First-principles data

According to TASK, interstitial H near the interface of amorphous HfO2 on monolayer WS2 (0.4 Å into the monolayer WS2 from interface 1, bonded to 1 O at charge +1, bonded to 1 Hf at charge -1) (remark: one site in one model; one charge is only metastable; its depth differs with its charge; the same calculation in HSE06 missed its lab check) has a Fermi level at the +1/-1 charge-state crossover, relative to the monolayer WS2 VBM of 2.18 eV.